compound	symmetry	system	theory	remark	result
HgMn6Se7	No. 119	-	PBEsol	-	E_f -0.18 eV/atom
B2 SrTe	-	at a pressure of 3 GPa	r2SCAN	-	average electron effective mass 0.37 m₀
In7Bi2	No. 162	-	r2SCAN	-	E_f 0.06 eV/atom
Hf4TiNbN6	No. 156	-	r2SCAN	-	E_f -1.85 eV/atom
CaNiBr6	R-3	-	SCAN+rVV10	-	calculated smallest valence-to-conduction band gap at the same k-point 0.611 eV
Pb7SnSe8	No. 225	+0.5% (001) biaxial strain	GFN1-xTB (tight binding)	-	average volume per atom 25.7 Å^3/atom
Sn4Ge4SeSTe6	Pm	-1% biaxial strain in the (001) plane	PBE0	-	calculated E_gap 1.01 eV
NaLaSi2O6	No. 123	-	PBEsol	without LO-TO splitting	highest optical phonon frequency at Γ 946 cm⁻¹
HfFeIr6	Fm-3m	on the lattice of HfTaIr6	r2SCAN	-	⟨d_NN⟩ 2.773 angstrom; avg. NN distance at the Fe site (12 neighbors) 2.773 angstrom
CsV2S2O	P4/mmm	-	HSE06	-	calculated E_gap 0.00 eV
AgAu6In2	No. 12	-	BLYP	-	DOS near E_F (about ±0.2 eV) 0.307 states/eV per atom
Mg3HfTi2Ag6	Cmmm	+2% uniaxial strain along [100]	MS-PBEl	-	DOS near E_F (about ±0.4 eV) 0.590 states/eV per atom; spin polarization near the Fermi level 14.93 %; largest local magnetic moment (spin contribution) 0.969 Bohr magnetons
C6H5FN2S2	No. 14	-	HSE06+D3	-	average first-shell bond length around the S site 1.687 angstrom
Mg5RhCu	No. 123	-	LDA	-	DOS near E_F (about ±0.2 eV) 0.390 states/eV per atom
W5Se2	I4/mmm	-	HSE12	-	calculated E_gap 0.00 eV
Cr5Co	No. 65	-	PBEsol+DMFT	not the ground state	maximum long-time d-shell magnetic moment in the paramagnetic phase 0.798 Bohr magnetons; largest instantaneous d-shell magnetic moment 2.029 Bohr magnetons; mass enhancement m*/m 1.829
InGa3As3P	No. 160	-	MACE-MPA-0 (machine-learned potential)	-	E_f -0.32 eV/atom
CeIrAl4Ga2	No. 123	-	PBEsol+SOC	doubtful: the average over energy may be far from the value at the Fermi level itself, and can even change the other way	DOS near E_F (about ±0.2 eV) 1.038 states/eV per atom
GaAs5Se6Te3	P3m1	+3% biaxial strain in the (0001) plane, other dimensions held	r²SCAN+D3(BJ)	-	ΔE vs. the undeformed cell 17.09 meV atom⁻¹; mean biaxial stress (tension positive) 3.582 GPa
Lu2CuO4	No. 139	in the Gd2CuO4 lattice	r2SCAN	-	DOS near E_F (about ±0.2 eV) 0.098 states/eV per atom
Hf5Os4Co	No. 123	-1.5% (001) biaxial strain	AM05	-	calculated E_gap 0.00 eV
MgZn2O3	No. 119	-	r2SCAN	-	average volume per atom 11.8 Å^3/atom
RbLiGeF6	No. 149	-	PBEsol	-	stiffness matrix element C33 47.60 GPa; stiffness matrix element C44 15.24 GPa; isotropic Poisson ratio (VRH) 0.295; polycrystalline longitudinal sound velocity 3.817 km s⁻¹; S-wave velocity of the polycrystalline material 2.056 km s⁻¹; elastic Debye temperature θ_D 274.4 K
TaP	I41md	-	LDA	-	isotropic shear modulus μ (Hill approximation) 125.7 GPa; modulus of elasticity (Hill average) 318.5 GPa; stiffness matrix element C11 383.6 GPa; stiffness matrix element C12 191.3 GPa; stiffness matrix element C13 152.9 GPa; stiffness matrix element C33 312.1 GPa
LuTaSe4	No. 13	+5.4% shear deformation between [001] and [010]	HSE12s	-	calculated smallest valence-to-conduction band gap at the same k-point 1.302 eV
BaAuAg	C2/m	-	LDA	-	average volume per atom 26.8 Å^3/atom
Mn3SO8	No. 3	-	r²SCAN-L	not the ground state	DOS near E_F (about ±0.4 eV) 0.182 states/eV per atom; spin polarization near the Fermi level 94.92 %; largest local magnetic moment (spin contribution) 3.675 Bohr magnetons
C4H5N3O5	No. 2	-2.4% (001) biaxial strain	HSE06+D3(BJ)	-	calculated E_gap 3.83 eV
GdScO3	No. 194	-	TPSSh	-	calculated E_gap 4.06 eV
NaClF	No. 139	+0.8% (110) biaxial strain	PBEsol	-	average volume per atom 17.2 Å^3/atom
MgCuAgI4	No. 39	-	GFN1-xTB (tight binding)	-	polycrystalline longitudinal sound velocity 2.362 km s⁻¹; S-wave velocity of the polycrystalline material 1.312 km s⁻¹; elastic Debye temperature θ_D 133.3 K
BaNiPdP4	I-4m2	-1.5% uniaxial strain along [100], other dimensions held	r2SCAN	-	calculated E_gap 0.00 eV